First-principles data

compound  system  theory  remark  static sublimation energy without vibrational contributions [kJ/mol]  Δ_subH at 298 K [kJ/mol]  energy required to separate the crystal into isolated molecules frozen at their crystal geometry [kJ/mol]  negative of the intramolecular strain energy in the crystal [kJ/mol]
solid Ti(C4H9Se)2(C5H5)2 (C4H9Se has SMILES CC(C)(C)[Se-])  molecular crystal, space group C2/c, 2 formula units per primitive cell, an ordered model of a disordered crystal  rev-vdW-DF2  this method missed its lab check on differences between like compounds; this functional's sublimation energies depend on the pseudopotentials  130.9  129.0  134.9  -4.0